the reaction MoCp2Cl2* → Mo(cyclo[CCHCHCHCH])CpCl2* + H* on Mo(110) precovered with 1.7 (Cp) per nm², 1.75 nm² cell by harmonic transition-state theory on RPBE//rev-vdW-DF2 (remark: an adsorbed state may be short-lived; the barrier may be too low, as DFT didn't follow the whole path; may be too fast, as any rise to the separated fragments isn't counted) => log10 of the forward rate coefficient in s⁻¹ at 200 °C 8.3, log10 of the forward rate coefficient in s⁻¹ at 300 °C 9.1, log10 of the forward rate coefficient in s⁻¹ at 400 °C 9.7
*CH3CH2OH → *CH2CH2OH + *H on CH2CHCH2*-precovered Ru(0001), 2.9 CH2CHCH2* nm⁻², 1.02 nm² cell by harmonic transition-state theory on RPBE//rev-vdW-DF2 (remark: the reactant is unbound in this method, so this means little) => log10 of the forward rate coefficient in s⁻¹ at 200 °C -1.4, log10 of the forward rate coefficient in s⁻¹ at 300 °C 0.9, log10 of the forward rate coefficient in s⁻¹ at 400 °C 2.5
reaction Ir(EtCp)(cod)* → Ir(cyclo[CCH2CH2CHCHCH2CH2CH])(EtCp)* + H* on Ir(111) precovered with 5.6 CO per nm², 1.61 nm² cell, cod: 1,5-cyclooctadiene by harmonic transition-state theory on optB88-vdW//rev-vdW-DF2 (remark: the same calculation in rev-vdW-DF2 missed its lab check on clean surfaces' barriers; the barrier may be too high, as the path starts above the reactants' lowest state; may be too fast, as any rise to the separated fragments isn't counted) => log10 of the forward rate coefficient in s⁻¹ at 200 °C 1.9, log10 of the forward rate coefficient in s⁻¹ at 300 °C 3.7, log10 of the forward rate coefficient in s⁻¹ at 400 °C 5.1
CH2C(O)CHC(CH2)O(a) → CH2C(O)CHC(CH)O(a) + H(a) on the Rh(100) facet by harmonic transition-state theory on optB88-vdW//rev-vdW-DF2 (remark: the same calculation in rev-vdW-DF2 missed its lab check on barriers) => log10 of the forward rate coefficient in s⁻¹ at 200 °C 5.4, log10 of the forward rate coefficient in s⁻¹ at 300 °C 6.8, log10 of the forward rate coefficient in s⁻¹ at 400 °C 7.8, log10 of the backward rate constant in site⁻¹ s⁻¹ at 300 °C and unit coverages 8.0